Q: What does DFT (LDA) give for ScTiCoIn (space group P4mm)?
A: The volume is 16.3 Å³ per atom.